{"compound": "Al at the Cu(001)/TiN(001) coincidence interface", "system": "preferred site, area per solute 0.83 nm², surface cell ratio 13:9, relative rotation 33.7°, residual TiN strain 1.5% / 1.5%", "method": "r²SCAN", "remark": "an idealized interface, with no sites tried inside the TiN", "shortest Al-Cu distance from the solute [Å]": 2.48, "Bader charge of the Al solute [e]": 1.58, "Voronoi polyhedral volume of the Al solute atom [Å^3]": 13.6}
{"compound": "Al segregated to the coincidence interface between Cu(111) and Ru(0001)", "system": "most stable site, one solute atom per 0.72 nm², matched at 13:12 surface cells, rotated by 16.1°, Ru strained by -2.7% and -2.7%", "method": "r²SCAN", "remark": "an idealized interface, with no sites tried inside the Ru", "shortest Al-Cu distance from the solute [Å]": 2.42, "shortest Al-Ru distance from the solute [Å]": 2.55, "Bader charge of the Al solute [e]": 1.82, "Voronoi polyhedral volume of the Al solute atom [Å^3]": 12.4}